Computed values

According to DFT (PBEsol), NaIn3As2Se2 in P-4m2 has a mass density of 4.763 g/cm³, an average nearest-neighbour interatomic distance of 2.651 Å, an a-axis lattice constant of 4.266 Å, a c of 12.94 Å and a mean bond length between the Na site and its 4 nearest neighbours of 2.847 Å.